First-principles data

ordered In₀.₅Al₀.₅Ni (P4/mmm) | GGA-PBEsol | mean atomic volume 13.3 Å3/atom
BiSb₃Te₆ (C2/c) | PET-OMat-S (machine-learned potential) | enthalpy of formation -0.02 eV atom⁻¹
KAl2TaO6 (R-3) | RPA@r2SCAN | enthalpy of formation -2.86 eV atom⁻¹
ScGdSi (I4/mmm) | optPBE-vdW (remark: doubtful: it includes the strain energy of another functional's geometry) | enthalpy of formation -0.65 eV atom⁻¹